Computed values

* monoclinic LaGaSe2 (C2, monoclinic), neutral Ga vacancy, 32-atom cell, from the pure elements: DFT-HSE06 (remark: doubtful: it includes the strain energy of another functional's geometry) defect formation enthalpy ΔH_f 0.70 eV
* monoclinic GaAlAsSb (Cm, monoclinic), Ge replacing Ga (site 1 of 3), 1 in 9: DFT-HSE06 (remark: doubtful: the k-mesh, or the interpolation on it, may be too coarse) calculated widest band gap in the vicinity of the Fermi level 0.458 eV